compound, symmetry, system, functional, remark, result
3C-SiC, "F-43m, No. 216", "Al-for-Si substitution next to a B-for-C substitution, lowest-energy configuration for each charge state", r2SCAN meta-GGA, not checked against measurements, "relaxation volume (charge 0) 8.2 Å³; slope of the formation energy with tensile biaxial strain in the (001) plane (charge 0) -158 meV/%; slope of the formation energy with tensile strain under uniaxial stress along [110] (charge 0, minimum over orientations) -131 meV/%; slope of the formation energy with tensile strain under uniaxial stress along [110] (charge 0, maximum over orientations) -37 meV/%"
Al, "Fm-3m, No. 225", "S_i migration, S2 pressure of 1 bar, dilute limit assumed, compound phases excluded", r2SCAN + harmonic transition-state theory, not checked against measurements; the barrier differs much at the rougher settings that chose the path, log10 of the permeability in atoms/(m s) (100 °C) -8.8; log10 of the permeability in atoms/(m s) (400 °C) 3.0; log10 of the permeability in atoms/(m s) (800 °C) 8.6
bixbyite In2O3, Ia-3, "Sc on In's site, C2-symmetric In site, charge +2, no free-carrier scattering, 1e20 defects/cm³", PBEsol (partly with r2SCAN force constants) + T-matrix and Boltzmann transport, the same calculation in r2SCAN missed its lab check on dopants that give free carriers; the defect's scattering is probably a little low, mean phonon-defect scattering rate from the force-constant change alone (0.5 THz) 0.048 ns⁻¹; mean phonon-defect scattering rate from the force-constant change alone (1 THz) 0.70 ns⁻¹; mean phonon-defect scattering rate from the force-constant change alone (1.5 THz) 3.4 ns⁻¹; mean phonon-defect scattering rate from the force-constant change alone (2 THz) 13 ns⁻¹; mean phonon-defect scattering rate from the force-constant change alone (3 THz) 73 ns⁻¹; mean phonon-defect scattering rate from the force-constant change alone (4 THz) 73 ns⁻¹
"fluorinated monoclinic HfO2(-111), with 18.3 F per nm²", -, "reaction Hf(CF3COO)2* + 2 F* → Hf vacancy + HfF2(CF3COO)2(g) at a top Hf atom (originally bonded to 6 F; already out on the surface, 6.3 Å from its lattice site), in a rebuilt form of the surface, 1.31 nm² cell", r2SCAN+rVV10, "not checked against measurements; the surface has many rebuilt forms, and lower ones may exist; the surface is metastable, as it has a lower form", desorption energy of the etch product 3.78 eV
beta-Si3N4, -, "Re-for-Si substitution, charge 0, spin 1/2, about Cs symmetry, nucleus: Si with 4 N at 1.72 to 1.74 Å, 3.31 Å from the atom with the most spin, mean of 2 alike", HSE06 hybrid DFT, the isotropic part lacks core polarization, principal ²⁹Si hyperfine value (smallest in size) -27.8 MHz; principal ²⁹Si hyperfine value (middle in size) -28.0 MHz; principal ²⁹Si hyperfine value (largest in size) -33.6 MHz
near-interface Si_Hf in an a-HfO2/a-In3GaZn2O8 stack, -, "0.2 Å deep in the a-In3GaZn2O8 layer measured from interface 1, bonded to 6 O", HSE06 hybrid DFT, one site in one model; the glass itself may hold the carrier; includes a wider rearrangement of the stack; involves a charge at which the stack's own anions bond to each other; not converged with the cell's size; this method missed its lab check; includes rebonding, mass-weighted displacement ΔQ between the charge states (+2/0) 21.3 amu^½ Å
gas-phase reaction Al(CH3CH(CH3)O)(CH3)2 + Si(NH2)(OSiH3)3 → Al(CH3CH(CH3)O)(CH3)(NH2) + Si(CH3)(OSiH3)3, -, second reactant: a molecular model of an amino group on oxide; surface modeled: silicon oxynitride, transition-state theory with Eckart tunneling on PW6B95-D3(BJ)//ωB97X-D3(BJ), not checked against measurements, "log10 of the rate constant in cm³ molecule⁻¹ s⁻¹ (100 °C, high-pressure limit) -21.9; log10 of the rate constant in cm³ molecule⁻¹ s⁻¹ (200 °C, high-pressure limit) -21.4; log10 of the rate constant in cm³ molecule⁻¹ s⁻¹ (300 °C, high-pressure limit) -21.0; log10 of the rate constant in cm³ molecule⁻¹ s⁻¹ (400 °C, high-pressure limit) -20.6"
Si–O bond cleavage in SiF3-OSi(OH)3 (a cluster model of SiO2) by HF2⁻ in aqueous solution, -, "cluster-continuum, 1 added explicit waters, etchant at 1 M, addition–elimination via an adduct", ωB97M-V/SMD//B3LYP-D4, "this method missed its lab check; with so few waters the separated reactants lie too high, so the etchant seems too reactive", electronic energy of the reactant complex relative to the separated reactants -58.6 kJ/mol; electronic energy of the first transition state relative to the separated reactants (Si-F forms) -61.2 kJ/mol; electronic energy of the first intermediate relative to the separated reactants (adduct) -99.6 kJ/mol; electronic energy of the second transition state relative to the separated reactants (Si-F forms and H transfer) -74.3 kJ/mol; electronic energy of the second intermediate relative to the separated reactants (adduct) -93.6 kJ/mol; electronic energy of the third transition state relative to the separated reactants (H transfer) -77.6 kJ/mol
antipolar orthorhombic (Pbca) Hf0.5Zr0.5O2 with Sr on 3.12% of the cation sites and W on 3.12% of the cation sites, -, "stress-free, one quasi-random Hf15Zr15SrWO64 cell", GGA-PBEsol, not checked against measurements, energy relative to the polar Pca21 phase -15.2 meV per formula unit
"amorphous Si2N2O surface with 1.7 NH2/nm², 3.4 OH/nm² and 3.4 NH/nm²", -, "etch step (*N)(*O)2SiF + H2O(g) → (*N)(*O)SiF(OH) + *OH (H2O breaking the Si-O back bond), initial d(Si–F) = 1.59 Å, d(Si–O) = 1.62 and 1.62 Å, d(Si–N) = 1.70 Å at the reacting Si, cleaved bond 1.62 Å, cell area 1.18 nm²", rev-vdW-DF2//r2SCAN+rVV10, "r2SCAN+rVV10 missed its lab check on barriers; its edge-sharing tetrahedra may be unusually reactive; one patch of a glass that a learned potential made; one site of one small amorphous model; the surface is metastable, as it has a lower form", activation barrier (from the adsorbed state) 1.50 eV; transition-state energy (relative to the separated reactants) 0.70 eV; reverse barrier 0.85 eV
"amorphous multicomponent oxide with In, Ga and Zn cations in a mole ratio of 4:2:3", -, "In atom (bonded to 6 O; 2.52 Å from the defect) at an O vacancy with one H 2.2 Å away (charge -1; as H on metal; the missing O was bonded to 2 In and 2 Ga; the metals nearest to the vacant site are In at 1.5 Å, Zn at 1.7 Å, In at 2.3 Å, Ga at 2.8 Å and Ga at 3.7 Å)", r2SCAN meta-GGA, "not checked against measurements; a learned potential made the glass; metals trap two of the electrons, and in HSE06 such forms are almost never as stable as charge +1; without the cell's charged background, about 0.2 eV higher per unit of positive charge; with the core hole its sign may differ", initial-state In 1s binding-energy shift (relative to its element's mean in the defect-free film) -0.05 eV; initial-state In 1s binding-energy shift (relative to the same atom without the defect) 0.10 eV
alpha-Al2O3, "R-3c, No. 167", "Zr-for-Al substitution next to a Zr-for-Al substitution, charge +1, spin 1/2, about D3 symmetry, nucleus: Zr with 6 O at 2.02 to 2.16 Å, part of the defect and with the most spin, mean of 2 alike", r2SCAN on HSE06 geometries, -, net spin on the atom (in its Voronoi cell) 0.348 electrons
bare Ir(111), -, "N atom (bonded to 2 C and Hf, and to Ir of the surface; one of 2 alike) of intact adsorbed HfCp(NMe2)3, coverage 0.98 per nm²", PBEsol ΔSCF on r2SCAN+rVV10 geometries, "not checked against measurements; partly dissociated, with a bond stretched by over 18%", "core-level N 1s binding-energy shift (relative to N bonded to 2 C and Hf in gaseous HfCp(NMe2)3, a mean over 3 such atoms, after adding the adsorbate-free surface's work function) 0.98 eV"
In-O bond-breaking reaction in wet etching of In silicate by aqueous HCl (cluster model In(OH)2(H2O)-OSi(OH)3), -, "via initial addition of the incoming ligand to the metal, 1 M etchant as a preformed complex, 3 added explicit waters", r2SCAN-D4/SMD//B3LYP-D4, "this method missed its lab check; the change with temperature is unreliable; the metal has fewer neighbors than in many solids, so may react far more easily than its film; the metal may hold too few waters; ωB97M-V's barriers on metals are below measured ones; forms with a further bridge, which can be much lower, were left out", "log10 of the Eyring rate per bond in s⁻¹ (80 °C, 1 mol/L of preassociated etchant) 8.9"
gaseous TiCl4(thf), -, name: tetrachloro(tetrahydrofuran)titanium, binary-encounter-Bethe (BEB) theory on Hartree-Fock orbitals with an ωB97M-V threshold, not checked against measurements, total electron-impact ionization cross section at 12 eV 0.361 Å²; total electron-impact ionization cross section at 15 eV 2.50 Å²; total electron-impact ionization cross section at 20 eV 8.31 Å²; total electron-impact ionization cross section at 30 eV 16.7 Å²; total electron-impact ionization cross section at 50 eV 24.0 Å²; total electron-impact ionization cross section at 70 eV 25.6 Å²
thermal ALD of TiSi2 on Si/Ti-terminated C54-structured TiSi2(131) (a < b < c) with the dosing sequence Ti(CH3CH(CH3)O)4 → SiH3Cl, -, "doses: 10 Pa for 2 s then 100 Pa for 10 s, with 5 s purges", a mean-field microkinetic model on RPBE//rev-vdW-DF2 (worse than guessing on published processes), "this model missed its lab check; growth from the precursor alone may be false; the model has no sink for the precursor's carbon, so any that stays limits growth; saturation is unsure, as dense layers rebuild the surface; no growth of TiSi2, with solid SiC favoured; that may be false, as this functional puts deposition too far uphill", net Si growth per cycle (100 °C) 0.00 atoms/nm²; net Ti growth per cycle (100 °C) 0.00 atoms/nm²; net Si growth per cycle (200 °C) 0.10 atoms/nm²; net Ti growth per cycle (200 °C) 0.051 atoms/nm²
gaseous Cl2, -, name: chlorine, G0W0@ωB97X-D3(BJ)//ωB97X-D3(BJ), -, "binding energy of occupied level 1 (counted from the highest, with levels of like energy grouped) 11.6 eV; binding energy of occupied level 2 (counted from the highest, with levels of like energy grouped) 14.6 eV; binding energy of occupied level 3 (counted from the highest, with levels of like energy grouped) 16.1 eV"
"amorphous multicomponent oxide with In, Ga and Zn cations in a mole ratio of 3:2:1", -, "O atom (of a hydroxyl; neighbours Ga at 1.89 Å (which has 4 O), In at 2.22 Å (6 O); H at 0.970 Å; 0.97 Å from the defect) at an O vacancy holding two H (charge +2; as one H on metal and a hydroxyl; the missing O was bonded to 1 In, 1 Ga and 1 Zn; nearest metals Zn at 1.9 Å, Ga at 1.9 Å, In at 2.3 Å, Ga at 3.3 Å and In at 3.7 Å)", HSE06 ΔSCF on r2SCAN geometries, "a learned potential made the glass; without the cell's charged background, about 0.2 eV higher per unit of positive charge", core-level O 1s binding-energy shift (relative to its element's mean in the defect-free film) 1.95 eV
gaseous TiH3Cl, -, name: chlorotrihydridotitanium, binary-encounter-Bethe (BEB) theory on G0W0 levels//ωB97X-D3(BJ), not checked against measurements, "electron-impact ionization rate coefficient (Maxwellian electrons, kT = 2 eV) 1.7e-16 m³/s; electron-impact ionization rate coefficient (Maxwellian electrons, kT = 3 eV) 1.7e-15 m³/s; electron-impact ionization rate coefficient (Maxwellian electrons, kT = 5 eV) 1.2e-14 m³/s; electron-impact ionization rate coefficient (Maxwellian electrons, kT = 10 eV) 6.2e-14 m³/s"
MoSi2, I4/mmm, Re migration by the interstitial mechanism, PBEsol on r2SCAN geometries, not checked against measurements, "migration barrier (within the (001) plane) 1.36 eV; migration barrier (in all three dimensions) 2.09 eV; energy of the true interstitial above the lowest form, where it takes a host atom's site 0.09 eV; migration barrier as a true interstitial, never resting on a host atom's site 1.27 eV"
substitutional F at the O site in a-InGaZnO with In:Ga:Zn = 2:3:1, -, "O site, originally CN = 4 with r(Ga–O) = 1.94, 2.06 Å and r(In–O) = 2.23, 2.37 Å", r2SCAN meta-GGA, a learned potential made the glass; not checked against measurements; one site in one model, "Fermi level, counted upwards from the conduction band minimum, at which the ion takes two electrons and parts into a neutral O vacancy and a distant ion (charge +1) 0.97 eV"
InGaZnO4, P2/m, "Ir on Ga's site, Ga and Zn ordered in rows, charge 0, spin 1, about Cs symmetry, nucleus: O with 1 Ga at 1.86 Å, 1 Zn at 1.99 Å and 1 Ir at 2.02 Å, 2.02 Å from the atom with the most spin, mean of 2 alike", r2SCAN on HSE06 geometries, -, quadrupole coupling eQVzz/h of ¹⁷O 5.97 MHz; net spin on the atom (in its Voronoi cell) 0.127 electrons
free-standing (-111) slab of monoclinic (P21/c) ZrO2 with 6 cation layers, -, "H2O coverage of 2 per face, 2 La in place of Zr and 1 missing O per 44 Å² cell, dopants in the second cation plane from the surface", one-shot HSE06 on r2SCAN+rVV10 orbitals and geometries, not checked against measurements, solution energy (taking up hexagonal La2O3 and giving off monoclinic ZrO2) 0.627 eV per La
amorphous In-Ga oxide (In:Ga = 3:1), -, "Ga atom (bonded to 4 O; to 6 O without the defect; 2.07 Å from the defect) at an O vacancy (charge +2; the missing O was bonded to 2 In and 1 Ga; nearest metals Ga at 2.1 Å, In at 2.5 Å, In at 2.7 Å, In at 3.1 Å and In at 3.2 Å)", HSE06 on r2SCAN geometries, such values missed their lab check; a learned potential made the glass, quadrupole coupling C_Q of ⁷¹Ga 18.2 MHz